Compound & Space group & System & Method & Remark & Result \\
\hline
Y3Ru2In & P4/mmm & Pb substitutional on In (Pb_In), substituted fraction x = 1/4 & r²SCAN & - & density of states within about 0.4 eV of the Fermi level 0.480 states/eV per atom \\
ScHf5C6 & C2/m & Zr substitutional on Hf (Zr_Hf) (site 1 of 3), substituted fraction x = 1/20 & r²SCAN & - & density of states within about 0.4 eV of the Fermi level 0.216 states/eV per atom \\
Ag8In3 & C2/m & - & r²SCAN & - & density of states within about 0.4 eV of the Fermi level 0.265 states/eV per atom \\
Sr10Si10O & C2/m & neutral N interstitial defect (N_i), 42 atoms per supercell & r2SCAN+D4+SOC & - & density of states within about 0.4 eV of the Fermi level 0.226 states/eV per atom \\
Ti5Sn3 & P63/mcm & Mn substitutional on Ti (Mn_Ti) (15-fold site), substituted fraction x = 1/20 & mBEEF & - & density of states within about 0.4 eV of the Fermi level 0.776 states/eV per atom; spin polarisation near the Fermi level 2.60 %; net spin moment of the cell 4.002 μB; largest spin moment on one atom 3.897 μB \\
LaRh2Si2N & I4/mmm & F substituting for N, 1 in 5 & r2SCAN+rVV10 & - & density of states within about 0.4 eV of the Fermi level 0.332 states/eV per atom \\
HfNb5C4 & P-1 & neutral Hf-on-Nb antisite (site 1 of 3), 30-atom cell & GGA-PBEsol & doubtful: it relaxed to a cell whose proportions differ from the given one's by over 8% & density of states within about 0.4 eV of the Fermi level 0.446 states/eV per atom \\
CrZrTaC3 & Imm2 & Cl substitutional on C (Cl_C) (site 3 of 3), substituted fraction x = 1/15 & HSE & - & density of states within about 0.4 eV of the Fermi level 0.127 states/eV per atom; spin polarisation near the Fermi level -42.79 %; net spin moment of the cell 11.99 μB; largest spin moment on one atom 2.474 μB \\
Pt3SSe2Te3 & Cm & - & optB86b-vdW & - & density of states within about 0.4 eV of the Fermi level 0.331 states/eV per atom \\
ZrGaSe & P4/nmm & P substitutional on Se (P_Se), substituted fraction x = 1/8 & HSE & - & density of states within about 0.4 eV of the Fermi level 0.294 states/eV per atom \\
Ti4CP2N & P-3m1 & Sb substitutional on P (Sb_P), substituted fraction x = 1/8 & mBEEF & - & density of states within about 0.4 eV of the Fermi level 0.412 states/eV per atom \\
YbCuSb & P63/mmc & Zn substitutional on Cu (Zn_Cu), substituted fraction x = 1/8 & r2SCAN+SOC & doubtful & density of states within about 0.4 eV of the Fermi level 3.264 states/eV per atom \\
Hf2Nb2WC5 & R3m & - & TM & - & density of states within about 0.4 eV of the Fermi level 0.287 states/eV per atom \\
WAl5 & P6322 & Pb substitutional on W (Pb_W), substituted fraction x = 1/8 & HSE & - & density of states within about 0.4 eV of the Fermi level 0.249 states/eV per atom \\
Au5AgGa2 & I4/mcm & Cu substitutional on Ag (Cu_Ag), substituted fraction x = 1/4 & r²SCAN & - & density of states within about 0.4 eV of the Fermi level 0.241 states/eV per atom \\
MgSc3Pt2 & Pmc21 & Hf substituting for Sc (site 1 of 3), 1 in 12 & r2SCAN-L & - & density of states within about 0.4 eV of the Fermi level 0.797 states/eV per atom \\
ScAg3Al2 & P63/mmc & Ta substitutional on Sc (Ta_Sc), substituted fraction x = 1/6 & r²SCAN & - & density of states within about 0.4 eV of the Fermi level 0.417 states/eV per atom \\
ordered Ta0.75Nb0.25P & Pmm2 & neutral vacancy on the P sublattice (V_P) (site 3 of 4), 32 atoms per supercell & HSE & - & density of states within about 0.4 eV of the Fermi level 0.217 states/eV per atom \\
LaAuAs & P63/mmc & Si substituting for As, 1 in 8 & vdW-DF-cx & - & density of states within about 0.4 eV of the Fermi level 0.638 states/eV per atom \\
SrAg3Ga2 & P6/mmm & - & r2SCAN+SOC & - & density of states within about 0.4 eV of the Fermi level 0.433 states/eV per atom \\
Mg3Ga & Pmmn & Al substitutional on Ga (Al_Ga), substituted fraction x = 1/8 & HSE & doubtful & density of states within about 0.4 eV of the Fermi level 0.357 states/eV per atom \\
ScZr4N4 & I4/m & C substituting for N, 1 in 16 & GGA-PBEsol & - & density of states within about 0.4 eV of the Fermi level 0.351 states/eV per atom \\
Y8Ge5Te & I-4 & neutral Y-on-Ge antisite defect (Y_Ge) (site 1 of 2), 28 atoms per supercell & r²SCAN & - & density of states within about 0.4 eV of the Fermi level 0.750 states/eV per atom \\
CeCr2CSi2 & P4/mmm & neutral vacancy on the Cr sublattice (V_Cr), 24 atoms per supercell & HSE03 & - & density of states within about 0.4 eV of the Fermi level 0.505 states/eV per atom \\
Y8GaSe4S3 & R-3m & - & r2SCAN+D3(BJ) & - & density of states within about 0.4 eV of the Fermi level 0.332 states/eV per atom \\
ordered SrNi2Mg1.5Zn1.5 & Cmmm & - & BLYP & - & density of states within about 0.4 eV of the Fermi level 0.545 states/eV per atom \\
Sc2HfPd9 & P4/mmm & neutral vacancy on the Pd sublattice (V_Pd) (site 1 of 4), 24 atoms per supercell & MS1 & - & density of states within about 0.4 eV of the Fermi level 0.534 states/eV per atom \\
RuNiGaAl & Pmmm & - & GGA-PBEsol & - & density of states within about 0.4 eV of the Fermi level 0.328 states/eV per atom; shear modulus (Hill average) 99.24 GPa; Young's modulus (Hill average) 255.8 GPa; Poisson's ratio (Hill average) 0.289 \\
V2WSi6 & C222 & - & LDA & - & density of states within about 0.4 eV of the Fermi level 0.414 states/eV per atom \\
Mg2IrZn2 & C2/c & - & GGA-PBEsol & - & density of states within about 0.4 eV of the Fermi level 0.341 states/eV per atom \\
Co2Ni2InSb & P-6m2 & - & r²SCAN & not the ground state & density of states within about 0.4 eV of the Fermi level 0.573 states/eV per atom; spin polarisation near the Fermi level -43.31 %; largest spin moment on one atom 1.640 μB \\
Ba2Pt2Ga2SnPbGe2 & C2 & - & HSE & - & density of states within about 0.4 eV of the Fermi level 0.299 states/eV per atom; energy of mixing from BaPtGaSnGe and BaPtGaPbGe in the Aem2 structure 2.449 meV/atom \\